Relaxed structures from a DFT study of the recoil ejection of F from the surface of initially bare diamond(100), with symmetric dimers (2×1), then modified (added F: 4.0 per nm²)

They can include metastable forms, forms that only their symmetry keeps from distorting, and reference structures, such as a clean host or a free molecule. Many lattices were held, and may come from another functional. Learned potentials proposed many of the starting structures, and made any amorphous part.

A slab (128 C, 4 F and 16 H atoms), relaxed in r2SCAN with the first 64 atoms held:
148
Lattice="10.0616 0 0 0 10.0616 0 0 0 22.4" pbc="T T F"
H 0.001 0.067 2
H 2.516 0.067 2
H 5.032 0.066 2
H 7.547 0.067 2
H 0.001 2.549 2.038
H 2.516 2.549 2.038
H 5.032 2.549 2.038
H 7.547 2.549 2.038
H 0 5.096 2.001
H 2.516 5.096 2.001
H 5.031 5.096 2.001
H 7.546 5.096 2.001
H 0 7.579 2.038
H 2.516 7.579 2.038
H 5.031 7.579 2.038
H 7.546 7.579 2.038
C 0.001 0.481 3.013
C 2.516 0.481 3.013
C 5.032 0.481 3.013
C 7.547 0.481 3.013
C 0.001 2.103 3.038
C 2.516 2.103 3.038
C 5.032 2.103 3.038
C 7.547 2.103 3.038
C 0.001 5.511 3.013
C 2.516 5.511 3.014
C 5.031 5.511 3.014
C 7.547 5.511 3.014
C 0 7.133 3.038
C 2.516 7.133 3.038
C 5.031 7.133 3.038
C 7.547 7.133 3.038
C 1.258 0.115 3.818
C 3.774 0.115 3.818
C 6.289 0.115 3.818
C 8.805 0.115 3.818
C 1.258 5.146 3.818
C 3.774 5.146 3.818
C 6.289 5.146 3.818
C 8.804 5.146 3.818
C 1.258 2.451 3.853
C 3.774 2.451 3.853
C 6.289 2.451 3.853
C 8.805 2.451 3.853
C 1.258 7.481 3.852
C 3.774 7.481 3.853
C 6.289 7.481 3.853
C 8.804 7.481 3.853
C 1.258 3.819 4.641
C 3.774 3.819 4.641
C 6.289 3.819 4.641
C 8.804 3.819 4.641
C 1.258 8.85 4.641
C 3.774 8.85 4.641
C 6.289 8.85 4.641
C 8.804 8.85 4.641
C 1.258 1.255 4.829
C 3.774 1.255 4.829
C 6.289 1.255 4.829
C 8.805 1.255 4.829
C 1.258 6.286 4.829
C 3.774 6.286 4.83
C 6.289 6.286 4.83
C 8.804 6.286 4.83
C 2.516 3.819 5.563
C 5.035 3.819 5.569
C 7.547 3.821 5.563
C 10.058 3.819 5.569
C 0.005 8.85 5.569
C 5.027 8.85 5.569
C 2.516 8.852 5.563
C 7.547 8.85 5.562
C 2.516 1.259 5.679
C 5.034 1.259 5.684
C 7.547 1.257 5.679
C 10.059 1.259 5.684
C 0.003 6.29 5.684
C 2.516 6.288 5.679
C 5.028 6.29 5.684
C 7.547 6.29 5.679
C 2.516 2.564 6.438
C 7.547 2.563 6.435
C 2.516 7.594 6.435
C 7.547 7.595 6.438
C 5.042 2.563 6.453
C 10.052 2.563 6.453
C 0.011 7.594 6.453
C 5.021 7.594 6.453
C 0.001 0.014 6.595
C 2.516 0.017 6.594
C 5.031 0.014 6.595
C 7.547 0.009 6.593
C 0 5.044 6.595
C 2.516 5.04 6.593
C 5.032 5.044 6.595
C 7.547 5.048 6.594
C 1.256 2.566 7.277
C 3.776 2.566 7.277
C 6.318 2.565 7.296
C 8.775 2.565 7.296
C 1.287 7.595 7.296
C 3.744 7.596 7.296
C 6.287 7.597 7.277
C 8.806 7.596 7.277
C 1.258 0.017 7.533
C 3.774 0.017 7.533
C 6.289 0.01 7.532
C 8.805 0.01 7.532
C 1.258 5.041 7.533
C 3.774 5.041 7.533
C 6.289 5.048 7.533
C 8.805 5.047 7.533
C 1.255 1.377 8.328
C 3.777 1.377 8.328
C 6.303 1.371 8.314
C 8.791 1.371 8.314
C 6.303 3.715 8.34
C 8.791 3.715 8.34
C 1.272 6.402 8.314
C 3.76 6.401 8.315
C 6.286 6.408 8.328
C 8.808 6.408 8.328
C 1.272 8.746 8.339
C 3.76 8.746 8.339
C 1.255 3.708 8.352
C 3.777 3.708 8.353
C 6.286 8.739 8.352
C 8.808 8.739 8.352
C 2.516 1.85 9.012
C 5.043 1.849 9.001
C 10.05 1.849 9.001
C 2.516 3.223 9.027
C 5.043 3.224 9.017
C 10.05 3.224 9.017
C 0.012 6.88 9.001
C 5.02 6.88 9.001
C 7.547 6.881 9.012
C 0.013 8.255 9.017
C 5.019 8.255 9.017
C 7.547 8.254 9.027
C 7.547 1.726 9.115
C 7.547 3.346 9.132
C 2.516 6.757 9.115
C 2.516 8.377 9.132
F 7.547 1.188 10.384
F 7.547 3.857 10.412
F 2.516 6.219 10.384
F 2.516 8.888 10.412
